First-principles data

formula	space group	theory	remark	bulk modulus B [GPa]	experimental value
Fe	Fm-3m	DFT-r2SCAN	doubtful	315	Fe (phase not stated): bulk modulus = 168 GPa (single crystal, 77 K, from single-crystal elastic constants)
Hf2ZrBC2	P3m1	PET-OMAD-S (machine-learned potential)	-	202	-